DD-r2SCAN gives a pair made of a Si monovacancy and P on the Si site in 4H-silicon carbide (h and k Si sites, moment 2 μB for q = +1 and 3 μB for q = 0, metastable structure for q = +1) (remark: the same atoms are lower as another defect; may be a broken-symmetry spin state; the spin is unsure; such barriers missed their lab check, and real ones can be far lower) a classical capture barrier from the configuration-coordinate curves (hole capture at charge 0) of 0.33 eV and a Marcus capture barrier (hole capture at charge 0) of 0.38 eV. harmonic transition-state theory on optB88-vdW//rev-vdW-DF2 predicts that the reaction Ru(C6H6)(chd)* → Ru(cyclo[CCHCHCHCHCH])(chd)* + H* on Al/Ru-terminated RuAl(110) (chd: 1,3-cyclohexadiene) (remark: the same calculation in rev-vdW-DF2 missed its lab check on barriers; an adsorbate's ring lies on the surface, and has nearly left its metal) has a log10 of the backward rate constant in s⁻¹ (300 °C, per site at unit coverages) of -9.3. r2SCAN+rVV10//rev-vdW-DF2 gives the CH2CHCH/RhAl(110) adsorption system (Al/Rh-terminated, 11.9 Al/nm² preadsorbed) (cell cross-section 1.01 nm^2) (remark: the same calculation in rev-vdW-DF2 missed its lab check on clean surfaces) a formation energy (against CH4(g) and H2(g)) of 2.94 eV and a change in adsorption energy from the clean surface (positive if weaker) of -0.51 eV. HSE06 ΔSCF on r2SCAN+rVV10 geometries predicts that a C atom (in C2F2; bonded to F and C, and to N of the surface) of reacted hexafluorobutadiene (split into C2F3 (on N and Si), C2F2 (on N and Si) and F (on Si)) on bare β-Si3N4(0001) (coverage 0.67 per nm²) (remark: not checked against measurements; the surface is metastable, as it has a lower form; other products may be lower) has a core-level C 1s binding-energy shift (relative to C bonded to 2 F and C in gaseous C4F6) of -2.90 eV.